Calculated properties

Hf2Ti3N4(10-13) slab in P-3m1 by r²SCAN → work function 2.89 eV